Simulation summary

We ran r2SCAN on Ta dissolved in cubic NZr (Fm-3m) (chemical potentials bounded by the elemental phases or spontaneous vacancy formation, competing compounds not considered) (remark: not checked against measurements) and found that its activation energy for interstitial diffusion at equilibrium under Zr-rich conditions, referenced to the most stable site is 10.50 eV and its activation energy for interstitial diffusion at equilibrium under N-rich conditions, referenced to the most stable site is 12.72 eV.
When one H2 molecule in F-doped silicon oxide (SiOF) with 7 at.% F (amorphous Si36F8O68 model) (diffusion bottleneck of a single cell, in an Si8O8 ring, centered 2.4 Å from the closest atom of the guest-free glass, closest contact d(H–O) = 2.51 Å) is calculated with PBE0-D3(BJ) on r²SCAN+rVV10 geometries (remark: not checked against measurements; the glass is a bond-switching model), the activation energy of permeability (peak of the lowest-barrier path across the glass, gas-phase reference) is 0.10 eV and the diffusion barrier (highest point on the lowest-barrier path through the glass, relative to the lowest-energy site) is 0.23 eV.
When the reaction [Pd(NH3)3(H2O)]²⁺ ⇌ [Pd(NH3)3(OH)]⁺ + H⁺ in aqueous solution is calculated with LC-ωPBE-D3(BJ)/SMD//B3LYP-D4 with no outer waters and a literature proton hydration energy (remark: the same calculation in ωB97M-V/SMD missed its lab check; the method's mean absolute error on like measurements is 4.1 log units), the acidity constant pK_a at 25 °C is 7.5.
We ran HSE06-D3(BJ)//r²SCAN+rVV10 on the reaction Hf* + F* + HBr(g) → HfBr* + HF(g) at the added Hf atom (originally bonded to 6 F) on HfF4(100) surface with one added formula unit of HfF4 (1.52 nm² slab cell) (remark: not checked against measurements) and found that its reaction energy of the ligand's uptake is 0.16 eV.